Calculated properties

We ran r2SCAN on Pb substituting for W in Ba2WO5 (space group Pnma) (1 in 4) (remark: doubtful: the cells may differ in a second way, such as a distortion that only some of them made, so their differences needn't come from the stated change) and found that its mean distance from the doped site to its 6 nearest neighbours is 2.245 Å.
We ran HSE06 on Se on the Ni site (SeNi) in nickel(II) orthosilicate spinel (1 out of 8) and found that its mean distance from the doped site to its 6 nearest neighbours is 2.284 Å and its change in volume per atom is 6.583 %.
When Cu on the Sc site (CuSc) (site 2 of 3) in B-type scandium(III) oxide (1 out of 12) is calculated with HSE06 (remark: doubtful: the result may have an error that comes from the set-up or the analysis), the mean distance from the doped site to its 6 nearest neighbours is 2.158 Å.
We ran r2SCAN+D3(BJ) on Sb substituting for Ta (site 3 of 4) in Ta4MoSe10 (space group Cm) (1 in 12) (remark: doubtful: a label or description may not fit the structure that was computed) and found that its mean distance from the doped site to its 6 nearest neighbours is 2.802 Å.
We ran r2SCAN on Pb substituting for In (6-fold site) in Pd2In3 (space group P-3m1) (3.7% Pb) (remark: doubtful: differences from other cells or methods may come from unequal k-meshes, smearings or other settings) and found that its mean distance from the doped site to its 6 nearest neighbours is 2.832 Å.
When Cd substituting for Ti in Ti4O5 (space group I4/m) (1 in 16) is calculated with r2SCAN, the mean distance from the doped site to its 6 nearest neighbours is 2.212 Å.
When Cd on the Ta site (CdTa) in orthorhombic lanthanum orthotantalate (1 out of 4) is calculated with HSE06, the mean distance from the doped site to its 6 nearest neighbours is 2.256 Å and the change in volume per atom is -0.332 %.
When Sb on the Mg site (SbMg) in tetragonal SrMg2H6 (space group P4/mmm, #123) (1 out of 8) is calculated with r2SCAN, the mean distance from the doped site to its 6 nearest neighbours is 2.440 Å and the change in volume per atom is 2.298 %.